Calculated properties

crystal, case, functional, remark, net Si gain per ALD cycle at a substrate temperature of 100 °C [atoms/nm²], net Ti gain per ALD cycle at a substrate temperature of 100 °C [atoms/nm²], net Si gain per ALD cycle at a substrate temperature of 200 °C [atoms/nm²], net Ti gain per ALD cycle at a substrate temperature of 200 °C [atoms/nm²], net Si gain per ALD cycle at a substrate temperature of 300 °C [atoms/nm²], net Ti gain per ALD cycle at a substrate temperature of 300 °C [atoms/nm²]
"thermal ALD of TiSi2 on Si/Ti-terminated C54-TiSi2(131) (axes a < b < c) from Ti(N(CH3)2)3Cp, then SiH3N(CH3)2", "doses: 10 Pa for 2 s then 100 Pa for 10 s, with 5 s purges", a mean-field microkinetic model on optB88-vdW//rev-vdW-DF2 (worse than guessing on published processes), "this model missed its lab check; the precursor already loosens a ligand as it lands; the model has no sink for the precursor's carbon, so any that stays limits growth; saturation is unsure, as dense layers rebuild the surface; no growth of TiSi2, with solid SiC favoured; that may be false, as this functional puts deposition too far uphill", 0.00, 0.00, 0.00, 0.00, 0.00, 0.00